formula & space group & method & result \\
\hline
orthorhombic Cr$_6$WV$_5$ & Cmmm & DFT-r2SCAN & V 3d projected DOS at the Fermi level (states/eV per V atom) 0.88; W 5d projected DOS at the Fermi level (states/eV per W atom) 0.42; Cr 3d projected DOS at the Fermi level (states/eV per Cr atom) 0.61 \\
orthorhombic InCoMg$_4$ & Immm & DFT-r2SCAN & Co 3d projected DOS at the Fermi level (states/eV per Co atom) 0.32; In 5s projected DOS at the Fermi level (states/eV per In atom) 0.025; In 5p projected DOS at the Fermi level (states/eV per In atom) 0.55 \\